DFT results

When Cu9S8 (Fm-3m) is calculated with DFT (r2SCAN), the abs. cross section per particle volume (small sphere in water, 400–700 nm) is 39 μm²/μm³ and the abs. cross section per particle volume (small sphere in water, 700–1350 nm) is 18 μm²/μm³.

We ran DFT (r2SCAN) on tetragonal YMgPt2 (P4/mmm, no. 123) and found that its abs. cross section per particle volume (small sphere in water, 400–700 nm) is 32 μm²/μm³ and its abs. cross section per particle volume (small sphere in water, 700–1350 nm) is 3.2 μm²/μm³.